Calculated properties

With HSE06 on r2SCAN geometries, we obtain for an In atom (neighbours O at 2.09, 2.10, 2.12, 2.13 and 2.22 Å; nearest metal Zn at 2.91 Å; 5.07 Å from the defect) at an O vacancy holding one H (charge 0; as H on metal; the missing O was bonded to 1 Ga and 2 Zn; nearest metals Ga at 1.9 Å, Zn at 1.9 Å, Zn at 2.2 Å, Zn at 3.4 Å and Ga at 3.8 Å) in amorphous InGaZnO4 (remark: not checked against measurements; a learned potential made the glass; it may ionize in a larger cell; this method's Ga and In couplings were 30 to 70% too small in two measured radicals; the isotropic part lacks core polarization; this form is never the stable one in HSE06) an isotropic ¹¹⁵In hyperfine coupling of 203 MHz, a principal ¹¹⁵In hyperfine value (smallest in size) of 199 MHz, a principal ¹¹⁵In hyperfine value (middle in size) of 199 MHz and a principal ¹¹⁵In hyperfine value (largest in size) of 210 MHz.